Calculated properties

* α-cristobalite SiO2(101) surface with 4.9 single silanol groups per nm², Hf atom (in C12H14Hf; bonded to 10 C, and to O of the surface) of the adsorbed product of the step O-Hf(MeCp)2(OMe)* + H → O-Hf(MeCp)2* + MeOH (earlier: Hf(MeCp)2Me(OMe) binds at O-H and loses Me as CH4), θ = 0.61 nm⁻²: r2SCAN ΔSCF on r2SCAN+rVV10 geometries (remark: not checked against measurements; the product may have lower forms; about the mean of a spin-split line; less sure for a transition metal in a compound) core-level Hf 4f7/2 binding-energy shift (relative to Hf bonded to O and 11 C in gaseous Hf(MeCp)2Me(OMe)) -0.09 eV, initial-state part of the Hf 4f7/2 shift (relative to Hf bonded to O and 11 C in gaseous Hf(MeCp)2Me(OMe)) 0.49 eV, final-state (screening) part of the Hf 4f7/2 shift (relative to Hf bonded to O and 11 C in gaseous Hf(MeCp)2Me(OMe)) -0.58 eV
* N diffusion into the Al/Ir-terminated IrAl(110) surface, 2.0 N nm⁻², initial state: lowest-energy site ≤ 2.15 Å deep, final state: lowest-energy site 2.15–4.3 Å deep: rev-vdW-DF2 (remark: not checked against measurements) overall electronic energy barrier (w/o ZPVE) 1.18 eV, ZPE correction to the activation energy -0.02 eV, prefactor of the rate constant at 300 °C 7e+12 s⁻¹
* the reaction NHN* → N2* + H* on Ru(10-15): rev-vdW-DF2 (remark: this method missed its lab check) reaction barrier measured from the adsorbed reactant 1.07 eV
* argutite (GeO2), As at the O position: G0W0 from r2SCAN + r2SCAN relaxation energies (remark: an unsure finite-size correction; the host's gap may be too narrow; not converged with the cell's size; not checked against measurements) transition level (+3/+1) above E_v 2.76 eV
* pair of neutral Al and Au atoms in vacuum, lowest electronic state found, classical scattering, repulsive part of the potential, vs. center-of-mass energy: scalar-relativistic ωB97M-V (remark: not checked against measurements) momentum-transport cross section for collisions at 100 eV 3.99 Å², momentum-transport cross section for collisions at 300 eV 2.47 Å², momentum-transport cross section for collisions at 1000 eV 1.28 Å², momentum-transport cross section for collisions at 3000 eV 0.645 Å²
* precursor complex in the gas-phase ligand metathesis of Si(OCH3)4 with Al(CH3)3 giving Si(CH3)(OCH3)3 and Al(CH3O)(CH3)2, in the singlet electronic state: ωB97M-V//ωB97X-D3(BJ) (remark: not checked against measurements) enthalpy change from the free reactants at 298 K -78.9 kJ mol⁻¹
* ZrAl (space group Cmcm), interstitial N: RPBE (remark: not checked against measurements) relative formation energy of N (most stable site = 0) under extreme Zr-rich conditions, at which a native defect forms at no energy cost 0.00 eV, relative formation energy of N (most stable site = 0) under extreme Al-rich conditions, at which a native defect forms at no energy cost 0.00 eV, relative formation energy of N (most stable site = 0) at chemical potentials midway between the two limits 0.00 eV
* crystalline Mo4F20, molecular solid, space group: C2/m, formula units per primitive cell: 1: r2SCAN+rVV10//rev-vdW-DF2 (remark: the same calculation in rev-vdW-DF2 missed its lab check on differences between like compounds; melting and decomposition are ignored; the crystal's vibrations may need more k-points; a very soft mode may overstate the entropy and pressure) log10 VP (Pa, -75 °C) -16.5, log10 VP (Pa, -25 °C) -9.2, log10 VP (Pa, 25 °C) -4.4, temperature giving 1 Torr saturation vapor pressure over the solid 413 K
* gaseous Mg(SH)2, name: bis(sulfanyl)magnesium: r2SCAN-D4//ωB97X-D3(BJ) (remark: not checked against measurements) vertical IE 8.98 eV, adiabatic ionization energy (AIE) 9.03 eV, EA (vertical) 0.37 eV, AEA 1.02 eV, anion vertical detachment energy 1.68 eV
* Zr adatom on the Si/Zr-terminated (101) surface of CuAl2-type Zr2Si, most stable termination, unreconstructed: PBEsol (remark: not checked against measurements; this ideal face wouldn't be stable in equilibrium) effective formation energy with chemical potentials set by the stoichiometric bulk crystal at 300 °C 0.60 eV
* AB-type thermal ALD of Mo on Mo(110) (A = MoI4, B = 1,3-cyclohexadiene), doses: 10 Pa for 2 s then 100 Pa for 10 s, with 5 s purges, chd: 1,3-cyclohexadiene: a mean-field microkinetic model on rev-vdW-DF2 (worse than guessing on published processes) (remark: this model missed its lab check; by-products leave only because the model's crowding weakens their binding; unlimited, CVD-like growth from an endless supply of gas; the outcome rests on a by-product's vapour pressure, which is very unsure) net Mo gain per ALD cycle at a substrate temperature of 400 °C 85 atoms/nm²
* the aqueous cleavage of the Si-N bond of SiF3-N(SiH3)2 (a cluster model of silicon nitride) by NH2O⁻, 3 further explicit waters, etchant at 1 mol/L, associative path: ωB97M-V/SMD//B3LYP-D4 (remark: this method missed its lab check; rough, as its top isn't a saddle; ωB97M-V's Si-N barriers are far below those from measured etch rates) Δ‡G at 25 °C (greatest increase from the reactants or any preceding local minimum) 273.7 kJ mol⁻¹, decadic logarithm of the Eyring–Polanyi rate per bond in s⁻¹ at 25 °C with etchant at 1 mol dm⁻³ -35.2